First-principles data

r²SCAN+rVV10 predicts that SiH2(NEt2)2 adsorbed on amorphous Al2O3 with 7.2 F per nm² (non-dissociative adsorption, θ = 0.45 nm⁻²) (remark: one small patch, and a learned potential made the glass; the surface is metastable, as it has a lower form) has a shortest adsorbate–surface N–Al distance of 2.02 Å, a largest adsorption-induced change in Si-N bond length of 0.131 Å, a largest adsorption-induced change in C-N bond length of 0.063 Å and a largest adsorption-induced change in Si-H bond length of -0.019 Å.
rev-vdW-DF2 predicts that N(CH3)2 adsorbed on Al-terminated Al3Ti(110) precovered with 11.4 C per nm² (lateral cell area: 1.4 nm²) (remark: the surface itself rearranges; an adsorbed state may be short-lived; may include a further rebuilding of the surface) has a shortest N-Al distance (adsorbate N, surface Al) of 2.00 Å, a d_C–H of the adsorbed species of 1.10 Å and a d_C–N of the adsorbed species of 1.48 Å.